First-principles data

At the PBE0@PBE level, a neutral tellurium-on-sulfur antisite defect (TeS) in Cs2Na2TeS (No. 99) (24-atom cell) shows a calculated widest DOS gap near the Fermi level EF of 3.570 eV and a calculated energy separation between the highest filled and lowest empty states of 3.570 eV.